## elemental silicon-I, complex formed by a carbon interstitial and a substitutional platinum atom, charge -1, spin 1/2, about Cs symmetry, nucleus: Si with 4 Si at 2.30 to 2.36 Å, 3.36 Å from the atom with the most spin, mean of 2 alike
hybrid DFT (HSE06) results
remark: the isotropic part lacks core polarization
isotropic ²⁹Si hyperfine coupling a: -25.4 MHz
axial ²⁹Si hyperfine coupling b (A∥ = a + 2b): -3.49 MHz

## zinc-blende Si<sub>0.5</sub>Ge<sub>0.5</sub> (F-43m, no. 216), complex formed by a silicon vacancy and phosphorus on the silicon site, an ordered alloy, charge 0, spin 1/2, about C1 symmetry, nucleus: Si with 4 Ge at 2.39 to 2.42 Å, 5.91 Å from the atom with the most spin
r2SCAN on HSE06 geometries results
remark: the ground state is unsure; the isotropic part lacks core polarization
isotropic ²⁹Si hyperfine coupling a: -18.9 MHz
axial ²⁹Si hyperfine coupling b (A∥ = a + 2b): -4.16 MHz

## α-quartz silicon(IV) oxide, complex formed by a silicon vacancy and fluorine on the oxygen site, charge 0, spin 1/2, about C1 symmetry, nucleus: Si with 4 O at 1.61 to 1.65 Å, 1.65 Å from the atom with the most spin
PBEsol on HSE06 geometries results
remark: the isotropic part lacks core polarization
isotropic ²⁹Si hyperfine coupling a: 42.2 MHz
axial ²⁹Si hyperfine coupling b (A∥ = a + 2b): -1.18 MHz

## 4H-carborundum, complex formed by a hydrogen interstitial and a hydrogen interstitial, 4H polytype, charge -1, spin 1/2, about C1 symmetry, nucleus: Si with 4 C at 1.88 to 1.89 Å, 3.95 Å from the atom with the most spin
hybrid DFT (HSE06) results
remark: this charge is never the stable one; the isotropic part lacks core polarization
isotropic ²⁹Si hyperfine coupling a: -26.8 MHz
axial ²⁹Si hyperfine coupling b (A∥ = a + 2b): -3.53 MHz

## β-trisilicon tetranitride (P6<sub>3</sub>/m, no. 176), carbon on the silicon site, charge -1, spin 1/2, about C1 symmetry, nucleus: Si with 4 N at 1.72 to 1.77 Å, 3.0 Å from the atom with the most spin
hybrid DFT (HSE06) results
remark: this charge is never the stable one; the isotropic part lacks core polarization
isotropic ²⁹Si hyperfine coupling a: -75.5 MHz
axial ²⁹Si hyperfine coupling b (A∥ = a + 2b): -4.13 MHz

## HfSiO4 (I41/amd), vacancy of O next to interstitial H, charge -2, spin 1/2, about C1 symmetry, nucleus: Si with 3 O at 1.70 to 1.72 Å, 2.7 Å from the atom with the most spin
DD-PBE0 on HSE06 geometries results
remark: the isotropic part lacks core polarization
isotropic ²⁹Si hyperfine coupling a: 52.5 MHz
axial ²⁹Si hyperfine coupling b (A∥ = a + 2b): -6.71 MHz